First-principles data

Formula, Case, Theory, Remark, ¹⁷O quadrupolar coupling constant C_Q [MHz]
InGaZnO4 (amorphous), "O atom (bonded to 2 Ga and 1 Zn; 3.32 Å from the defect) at an O vacancy (charge +2; the missing O was bonded to 1 Ga and 2 Zn; nearest metals Zn at 2.3 Å, Zn at 3.0 Å, Ga at 3.4 Å, Zn at 3.5 Å and Ga at 3.6 Å)", LAK on r2SCAN geometries, such values missed their lab check; a learned potential made the glass; includes a lasting rearrangement of the glass, 4.37